DFT results

Crystal  Symmetry  Method  Ratio of the DOS at E<sub>F</sub> to the average DOS on the emptier side  Emptier-side mean DOS ⟨N(E)⟩ [per eV per atom]
Ho2Th  Immm  r²SCAN  1.209  1.20
Ni<sub>17</sub>Zr<sub>2</sub>  #166  r²SCAN  1.389  0.73
Bi<sub>2</sub>Ti<sub>4</sub>Zn  #140  r²SCAN+rVV10  0.76  0.83